Computed values

formula & symmetry & system & functional & G0W0-corrected r2SCAN minimum direct band gap [eV] & E$_{g}$,dir − E$_{g}$ (G0W0 on r2SCAN) [eV] & expt. \\
\hline
InRh(BO$_{3}$)$_{2}$ & R-3 & start: r²SCAN & G0W0@r2SCAN & 4.25 & 0.02 & - \\
SnGa$_{2}$BaSe$_{6}$ & P1 & start: r²SCAN & G0W0@r2SCAN & 2.89 & 0.00 & SnGa2BaSe6 (trigonal, R3): band gap 1.95 eV \\
CoAgP$_{2}$Se$_{6}$ & P2/c & - & G0W0@r2SCAN & 1.71 & 0.07 & - \\
BiCaCs & P4/nmm & start: r²SCAN & G0W0@r2SCAN & 2.20 & 0.13 & - \\
CdS$_{2}$O$_{7}$ & P2$_{1}$/c & start: r²SCAN & G0W0@r2SCAN & 7.97 & 0.00 & - \\
Rb$_{3}$OBr & Pm$\bar{3}$m & - & G0W0@r2SCAN & 2.32 & 0.00 & - \\
Y3RhTe4 & Cc & start: r²SCAN & G0W0@r2SCAN & 1.00 & 0.00 & - \\
Li$_{2}$SiAs$_{2}$ & Fdd2 & start: r²SCAN & G0W0@r2SCAN & 2.59 & 0.10 & - \\
In$_{2}$SrP$_{2}$ & P6$_{3}$/mmc & - & G0W0@r2SCAN & 1.04 & 0.00 & - \\
cubic perovskite MgRbF$_{3}$ & - & start: r²SCAN & G0W0@r2SCAN & 12.38 & 0.15 & - \\
SnSrS$_{3}$ & Pnma & - & G0W0@r2SCAN & 2.12 & 0.30 & - \\
KHSO$_{4}$ & P1 & start: r²SCAN & G0W0@r2SCAN & 9.77 & 0.18 & - \\